Calculated properties

Compound	Symmetry	Theory	Result
TiAl	Cmmm	r²SCAN	lowest q = 0 optical phonon frequency ν_opt (minus sign if imaginary) 278.4 cm-1
Co2RuSi6	P-3m1, No. 164	MACE-MPA-0 (machine-learned potential)	stiffness matrix element C44 46.85 GPa